First-principles data

MoWS2Se2, free-standing 2D crystal; DFT-HSE06 (remark: doubtful); E_vac − E_CBM 3.64 eV
CdCl2 (cadmium chloride), free-standing 2D crystal; SCAN; E_vac − E_CBM 3.77 eV
As2S3 (arsenic trisulfide), free-standing 2D crystal, uniaxial ΔL/L_0 = +1% along the in-plane direction orthogonal to a shortest lattice vector; DFT-PBEsol; E_vac − E_CBM 3.89 eV
Cu2WS4 (copper tungsten sulfide), free-standing 2D crystal, +2% in-plane biaxial strain; DFT-HSE06; E_vac − E_CBM 4.19 eV
MoSSe, free-standing 2D crystal, uniaxial strain ε_xx = +3.6%, x ∥ shortest lattice vector; DFT-PBE (remark: doubtful); E_vac − E_CBM 3.94 eV
Bi3SbSe2Te4, free-standing 2D crystal, +1.5% in-plane biaxial strain; DFT-PBEsol (remark: doubtful); E_vac − E_CBM 5.02 eV
BiSb3Te6, free-standing 2D crystal; PBE+D3; E_vac − E_CBM 3.94 eV
HfSnSe2S2, sheet; DFT-HSE06 (remark: doubtful); E_vac − E_CBM 6.23 eV
Sn2GeMgO4, free-standing 2D crystal, uniaxial strain ε_xx = -0.8%, x ∥ shortest lattice vector; DFT-PBEsol (remark: doubtful); E_vac − E_CBM 2.16 eV
BiSbSe3, sheet; HSE06@PBE; E_vac − E_CBM 4.78 eV
Zr3HfSe6S2, free-standing 2D crystal; DFT-PBE; E_vac − E_CBM 5.23 eV
PbO (lead(II) oxide), free-standing 2D crystal; DFT-r2SCAN; E_vac − E_CBM 1.78 eV
Mo3TiS6Se2, free-standing 2D crystal, +1% in-plane biaxial strain; DFT-PBE (remark: doubtful); E_vac − E_CBM 5.78 eV
SnSSe, free-standing 2D crystal, +0.8% in-plane biaxial strain; DFT-HSE06 (remark: doubtful); E_vac − E_CBM 5.15 eV
SnHf2S3Se3, free-standing 2D crystal, +1.5% in-plane biaxial strain; HSE06@PBE; E_vac − E_CBM 5.24 eV
WO2 (tungsten dioxide), free-standing 2D crystal; DFT (LDA); E_vac − E_CBM 5.12 eV